Computed values

- Pb2Sn2TeS2Se in Cm: r2SCANh (remark: doubtful: it includes the strain energy of another functional's geometry) energy of mixing from Pb2Sn2S3Se and Pb2Sn2Te3Se in the Cm structure 14.00 meV/atom